[HSE06] Ca2Pd4InSn (space group P-3m1), (10-10) surface, 7.9 Å film: WF = 3.39 eV
[PET-OMat-S (machine-learned potential)] monoclinic InGa5Al4P6Sb4 (space group Cm): ΔEf = -0.26 eV atom⁻¹
[PBEsol] tetragonal BeCdO2 (space group I-42d), (110) slab, slab thickness = 4.9 Å: ionization potential (IP) = 5.87 eV
[r²SCAN] NbTi2C3 (space group P-3m1), neutral H interstitial, 24-atom cell: near-Fermi-level density of states (DOS, window half-width ≈ 0.4 eV) = 0.254 states/eV per atom
[PBEsol+DMFT] orthorhombic Ni2Rh2Pd (space group Immm): computed band gap = 0.00 eV
[PBEsol+DMFT] monoclinic La2FeAlO6 (space group C2/m) (remark: not the ground state): largest lasting magnetic moment of any d shell in the paramagnetic regime = 4.677 Bohr magnetons, max. instantaneous d moment = 4.707 Bohr magnetons
[r²SCAN] monoclinic Pb4Sn4S4TeSe3 (space group Cm) (remark: doubtful): hole effective mass (harmonic mean over directions) = 0.126 m0
[rev-vdW-DF2] tetragonal Be4B (tetraberyllium boride) (space group P4/nmm), (100) slab, slab thickness = 10.0 Å: WF = 4.95 eV
[r²SCAN] CuGaSi2O6 (space group R3), neutral Ga-on-Si antisite (site 2 of 2), 40-atom cell: average outward displacement of the defect's nearest neighbors = 0.147 Å, maximum change in position of a host atom = 0.211 Å
[HSE06] fcc iron, Co_Fe, dopant: Co, 12.5%: near-Fermi-level density of states (DOS, window half-width ≈ 0.4 eV) = 0.652 states/eV per atom, spin polarization P close to the Fermi level = -65.60 %, total magnetization of the cell = 23.36 Bohr magnetons, maximum spin magnetic moment on a single atom = 3.183 Bohr magnetons
[HSE06] Pd2Te3, (10-10) film, about 11 Å thick: WF = 4.85 eV
[LAK] TiRu4Si2Ge (space group Pmmm): ΔEf = -0.62 eV atom⁻¹